Computed values

cinnabar (mercury sulfide), at 1.5 gigapascals / DD-r²SCANH / calculated smallest direct gap: 2.275 eV [measured: HgS (cinnabar (alpha), P3121) at ambient pressure: band gap = 2.1 eV (direct)]